{"formula": "methyl-functionalized amorphous SiO2 (model of SiOCH) with 2.8 Si-CH3/nm² and 1.4 OH/nm²", "case": "reaction O-H* + SiMe2Cl2 → O-SiMe2Cl* + HCl (SiMe2Cl2 = dichlorodimethylsilane), simulation cell cross-section 1.45 nm²", "xc": "ωB97M-V//r2SCAN+rVV10", "remark": "r2SCAN+rVV10 missed its lab check on barriers; one patch of a glass that a learned potential made; the slab may have a lower form", "activation barrier (from the adsorbed state) [eV]": 1.12, "transition-state energy (relative to the separated reactants) [eV]": 0.48}
{"formula": "Si(111), with one Cl on each top Si atom", "case": "etch step Cl2(g) → Cl (held as an anion, near the surface but with no covalent bond to it) + Cl (on its neighbour Si and a further Si), with the surface's Si-Si parted (the first reaction of Cl2 near the Si-Si back bond of (*Si)3SiCl), 1.15 nm² cell", "xc": "r2SCAN+rVV10", "remark": "this method missed its lab check on barriers; another bond may react more easily", "activation barrier (from the adsorbed state) [eV]": 1.64, "transition-state energy (relative to the separated reactants) [eV]": 1.50, "reverse barrier [eV]": 0.25, "overall barrier (largest rise from any state to a later one) [eV]": 1.64}
{"formula": "4H-polytype SiC, (000-1) surface with bilayer steps, remaining dangling bonds terminated by H", "case": "reaction SiCl3CH3(g) → SiCl2CH3* + Cl* (dissociative adsorption) at two neighbouring atoms of a step's edge (bare Si and bare Si), periodic surface cell, 2.62 nm²", "xc": "RPBE//r2SCAN+rVV10", "remark": "r2SCAN+rVV10 missed its lab check on barriers; a barrierless path may exist; a higher saddle may lie on the way; a spin crossing wasn't calculated; a structure isn't fully relaxed; its electronic state is in doubt", "activation barrier (from the adsorbed state) [eV]": 0.56, "transition-state energy (relative to the separated reactants) [eV]": 0.71, "overall barrier (largest rise from any state to a later one) [eV]": 0.71}
{"formula": "H-terminated Ge(001)-(2×1) with a single Sn atom as the dimer partner of the first atom", "case": "reaction H* + H* → H2(g) (recombinative desorption) at neighbouring atoms of two dimers in one row (Ge-H and Ge-H), periodic surface cell, 2.56 nm²", "xc": "r2SCAN+rVV10", "remark": "this method missed its lab check on barriers", "activation barrier [eV]": 1.67, "reverse barrier (from the adsorbed products) [eV]": 0.15}
{"formula": "fluorinated silicate glass (SiOF) containing 7 at.% F (Si36F8O68 cell)", "case": "reaction Si-F + H2 → Si-H + HF of one molecule with one Si-F bond, at the bond giving the lowest saddle point located", "xc": "rev-vdW-DF2 on r2SCAN+rVV10 geometries", "remark": "barely checked against measurements; the glass is a bond-switching model; probably about 0.2 eV too low, to judge by coupled cluster on molecules", "activation barrier (from the molecule's lowest state beside the bond) [eV]": 2.48}
{"formula": "clean W(110) surface", "case": "reaction RuCp2 → C10H9Ru* + H* (by C-H scission; RuCp2 = bis(cyclopentadienyl)ruthenium), simulation cell cross-section 1.13 nm²", "xc": "RPBE//r2SCAN+rVV10", "remark": "r2SCAN+rVV10 missed its lab check on barriers; crowded by its periodic images; the adsorbed molecule has a nearly broken bond", "activation barrier (from the adsorbed state) [eV]": -0.09}
{"formula": "hydrogen-covered germanium (001) 2×1 surface", "case": "reaction GeH4(g) + H* → GeH3* + H2(g) (exchange with a surface group; the molecule's Ge atom gives one of its own H atoms to the leaving group, and takes the surface's) at a surface Ge atom, periodic surface cell, 2.56 nm²", "xc": "rev-vdW-DF2//r2SCAN+rVV10", "remark": "not checked against measurements; a lower path may exist", "activation barrier (from the adsorbed state) [eV]": 1.93, "transition-state energy (relative to the separated reactants) [eV]": 1.74, "reverse barrier (from the adsorbed products) [eV]": 2.25, "overall barrier (largest rise from any state to a later one, desorption included) [eV]": 1.93}
{"formula": "amorphous Ta2O5 surface with an OH density of 4.7 nm⁻²", "case": "reaction O-H* + Ru(PhEt)(Et-chd) → O-Ru(PhEt)(Et-chd·H)* (Ru(PhEt)(Et-chd) = (1-ethyl-1,4-cyclohexadiene)(ethylbenzene)ruthenium), simulation cell cross-section 1.27 nm²", "xc": "optB88-vdW//r2SCAN+rVV10", "remark": "r2SCAN+rVV10 missed its lab check on barriers; a lower path may exist; a structure isn't fully relaxed; one patch of a glass that a learned potential made; the slab has a lower form", "activation barrier (from the adsorbed state) [eV]": 0.54, "transition-state energy (relative to the separated reactants) [eV]": -1.11}
{"formula": "bare GaN(10-10)", "case": "reaction C3H8(g) → CH(CH3)2* + H* (dissociative adsorption; CH(CH3)2 goes to the Ga atom and H to the N atom) at two bonded surface atoms (bare Ga and bare N), periodic surface cell, 1.32 nm²", "xc": "RPBE//r2SCAN+rVV10", "remark": "r2SCAN+rVV10 missed its lab check on barriers", "activation barrier (from the adsorbed state) [eV]": 1.19, "transition-state energy (relative to the separated reactants) [eV]": 1.47, "reverse barrier [eV]": 2.32, "overall barrier (largest rise from any state to a later one) [eV]": 1.47}
{"formula": "bare Mo(110)", "case": "reaction SiMe3(NHSiMe3) → SiMe3* + NHSiMe3* (SiMe3(NHSiMe3) = hexamethyldisilazane), 1.12 nm² cell", "xc": "rev-vdW-DF2//r2SCAN+rVV10", "remark": "r2SCAN+rVV10 missed its lab check on barriers; from a constrained structure, not a true saddle", "activation barrier (from the adsorbed state) [eV]": 0.07, "transition-state energy (relative to the separated reactants) [eV]": -0.79}
{"formula": "HfO2(-111) (monoclinic, fluorinated surface, 18.3 F/nm²)", "case": "ligand transfer F* + B(CH3)3 → CH3* + BF(CH3)2, which hands CH3 to a top Hf atom (originally bonded to 5 F and 3 O), 1.31 nm^2 surface supercell", "xc": "r2SCAN+rVV10", "remark": "this method missed its lab check on barriers; the starting site has a lower form; the surface is metastable, as it has a lower form", "activation barrier (from the adsorbed state) [eV]": 1.29, "transition-state energy (relative to the separated reactants) [eV]": 0.89, "reverse barrier (from the adsorbed products) [eV]": 0.27, "overall barrier (largest rise from any state to a later one, desorption included) [eV]": 1.29}
{"formula": "amorphous Al2O3 with 7.2 OH per nm²", "case": "reaction C3H9OSi* + H2 → C3H10OSi + H* at a full inhibitor layer of (diethylamino)trimethylsilane (bound by SiMe3(NEt2) + H* → SiC3H9* + C4H11N; 2.7 per nm²), 1.11 nm² cell", "xc": "rev-vdW-DF2//r2SCAN+rVV10", "remark": "r2SCAN+rVV10 missed its lab check on layers' densities and losses; one patch of a glass that a learned potential made; the slab has a lower form", "activation barrier (from the adsorbed state) [eV]": 1.67, "transition-state energy (relative to the separated reactants) [eV]": 1.62, "reaction energy (from the separated reactants to the adsorbed products) [eV]": 0.99, "reaction energy (from the separated reactants to the separated products) [eV]": 2.09, "desorption energy of the gaseous product [eV]": 1.09}
{"formula": "adsorbate-free Ge-terminated Si(001) surface with 2×1 periodicity", "case": "reaction SiH4(g) → SiH3* + H* (dissociative adsorption) at the two atoms of one dimer (bare Ge and bare Ge), periodic surface cell, 2.36 nm²", "xc": "rev-vdW-DF2//r2SCAN+rVV10", "remark": "r2SCAN+rVV10 missed its lab check on barriers", "activation barrier (from the adsorbed state) [eV]": 0.67, "transition-state energy (relative to the separated reactants) [eV]": 0.37, "reverse barrier [eV]": 1.65, "overall barrier (largest rise from any state to a later one) [eV]": 0.67}
{"formula": "β-Si3N4(0001) with 6.0 OH and 6.0 NH per nm²", "case": "etch step (*N)SiF3 + HCl(g) → *NH + SiClF3(g) (HCl breaking the last Si-N back bond; once the site has reacted with 2 HF), 1.50 nm² cell", "xc": "RPBE//r2SCAN+rVV10", "remark": "r2SCAN+rVV10 missed its lab check on barriers; the reference surface relaxed to a lower form; the surface is metastable, as it has a lower form", "activation barrier (from the adsorbed state) [eV]": 1.31, "transition-state energy (relative to the separated reactants) [eV]": 1.21, "reverse barrier (from the adsorbed products) [eV]": 1.78}
{"formula": "clean TiN(100)", "case": "reaction Hacac → C5H7O2* + H* (by C-H scission, with the H going to the surface's N; Hacac = acetylacetone (enol)), simulation cell cross-section 1.16 nm²", "xc": "optB88-vdW//r2SCAN+rVV10", "remark": "r2SCAN+rVV10 missed its lab check on barriers", "activation barrier (from the adsorbed state) [eV]": 1.43, "transition-state energy (relative to the separated reactants) [eV]": -0.52}
{"formula": "clean Cu(111) surface", "case": "reaction EtOH → C2H5O* + H* (by C-H scission; EtOH = ethanol), simulation cell cross-section 0.88 nm²", "xc": "rev-vdW-DF2//r2SCAN+rVV10", "remark": "r2SCAN+rVV10 missed its lab check on barriers", "activation barrier (from the adsorbed state) [eV]": 1.31, "transition-state energy (relative to the separated reactants) [eV]": 0.85}
{"formula": "AlN(0001), with NH2 on three in four of the top Al atoms and NH3 on the rest", "case": "reaction N-H* + Hf(MeCp)2Me2 → N-Hf(MeCp)Me2* + MeCpH (Hf(MeCp)2Me2 = dimethylbis(methylcyclopentadienyl)hafnium), 1.00 nm² cell", "xc": "r2SCAN+rVV10", "remark": "this method missed its lab check on barriers; a higher saddle may lie on the way; a lower path may exist; crowded by its periodic images; the polar slab has an unscreened field", "activation barrier (from the adsorbed state) [eV]": 2.62, "transition-state energy (relative to the separated reactants) [eV]": 1.88}
{"formula": "amorphous TiO2 surface with an OH density of 4.1 nm⁻²", "case": "reaction C3H9OSi* + H2O → C3H10OSi + OH* at a full inhibitor layer of (dimethylamino)trimethylsilane (bound by SiMe3(NMe2) + H* → SiC3H9* + C2H7N; 3.4 per nm²), simulation cell cross-section 1.46 nm²", "xc": "rev-vdW-DF2//r2SCAN+rVV10", "remark": "r2SCAN+rVV10 missed its lab check on layers' densities and losses; one patch of a glass that a learned potential made", "activation barrier (from the adsorbed state) [eV]": 0.78, "transition-state energy (relative to the separated reactants) [eV]": 0.39, "reaction energy (from the separated reactants to the adsorbed products) [eV]": 0.31, "reaction energy (from the separated reactants to the separated products) [eV]": 0.63, "desorption energy of the gaseous product [eV]": 0.32}
{"formula": "clean Ru(0001) surface", "case": "reaction HfCpCl3 → Hf(C5H5)Cl2* + Cl* (HfCpCl3 = trichloro(cyclopentadienyl)hafnium), simulation cell cross-section 1.01 nm²", "xc": "r2SCAN+rVV10", "remark": "this method missed its lab check on barriers; the adsorbed molecule has a nearly broken bond", "activation barrier (from the adsorbed state) [eV]": 0.68}
{"formula": "amorphous GeO2", "case": "reaction Ge-O + HF → Ge-F + H-O of one molecule with one Ge-O bond, at the bond with the lowest transition state found", "xc": "r2SCAN on r2SCAN+rVV10 geometries", "remark": "barely checked against measurements; a learned potential made the glass; probably about 0.2 eV too low, to judge by coupled cluster on molecules; the attacked bond doesn't fully break", "activation barrier (from the molecule's lowest state beside the bond) [eV]": 0.41}
{"formula": "OH-containing amorphous SiO2 (OH/Si molar ratio 1/6, cell composition Si36O75H6)", "case": "reaction Si-OH + NH3 → Si-NH2 + H2O of one molecule with one Si-OH bond, at one 1.61 Å bond selected for a low transition-state energy, attacked Si coordinated by 4 O, leaving O by 1 H and 1 Si, Si–O–H angle 125°", "xc": "r2SCAN+rVV10", "remark": "barely checked against measurements; the glass is a bond-switching model; other bonds change too; probably about 0.2 eV too low, to judge by coupled cluster on molecules; includes the molecule's move from another atom, where it may react more easily", "activation barrier (from the molecule's lowest state beside the bond) [eV]": 1.22}